DFT results

r2SCAN with HSE06 band edges run on CaSc2S4 (Pnma), H interstitial, at the chemical potential limit most favorable to the defect finished: formation energy (charge +1, Fermi level at VBM) = 0.27 eV, formation energy (charge -1, Fermi level at VBM) = 3.85 eV
r2SCAN with HSE06 band edges run on wurtzite boron phosphide, B vacancy defect, at the chemical potential limit most favorable to the defect (remark: further charges may be stable) finished: formation energy (charge 0, Fermi level at VBM) = 3.10 eV, formation energy (charge -1, Fermi level at VBM) = 3.92 eV, formation energy (charge -2, Fermi level at VBM) = 5.41 eV, formation energy (charge -3, Fermi level at VBM) = 7.77 eV
r2SCAN with HSE06 band edges run on AcSF (P4/nmm), interstitial F, in the growth that favours it most finished: formation energy (charge +1, Fermi level at VBM) = 0.51 eV, formation energy (charge -1, Fermi level at VBM) = 3.58 eV
r2SCAN with HSE06 band edges run on orthorhombic perovskite scandium aluminate, O self-interstitial, at the chemical potential limit most favorable to the defect (remark: further charges may be stable) finished: formation energy (charge +1, Fermi level at VBM) = 3.25 eV, formation energy (charge 0, Fermi level at VBM) = 4.34 eV, formation energy (charge -1, Fermi level at VBM) = 8.30 eV, formation energy (charge -2, Fermi level at VBM) = 11.41 eV